First-principles data

amorphous InGaZnO4 of low density (5.24 g/cm³), O atom (bonded to 1 In, 1 Ga and 1 Zn at 1.80 to 2.19 Å), defect-free, quenched sample 5; r2SCAN with semicore states (remark: such values missed their lab check; a learned potential made the glass); ¹⁷O quadrupolar coupling constant C_Q -3.41 MHz